Calculated properties

GGA-PBEsol gives a sheet of Sc2SbAsSe3Te3 an average nearest-neighbour interatomic distance of 2.707 Å, a thickness d from the bottommost to the topmost atom of 6.889 Å, a unit cell dimension a of 3.988 Å, a cell length b of 6.915 Å and a ⟨d⟩ from the Sc site to its 4 NNs of 2.774 Å.
GGA-PBE gives Hf2CoNi3Si4 (C222) a unit cell dimension a of 5.292 Å, a cell length b of 9.702 Å, a c of 5.290 Å, a crystal density of 8.611 g/cm³ and an average nearest-neighbour interatomic distance of 2.381 Å.
MACE-MPA-0 (machine-learned potential) gives In6Sn (C2/m) (+1.5% (001) biaxial strain) (remark: doubtful: it relaxed to a cell whose proportions differ from the given one's by over 8%) a volume of 27.6 Å3/atom.
r²SCAN gives CdIn2HfO6 (P-6m2) a volume of 13.8 Å3/atom.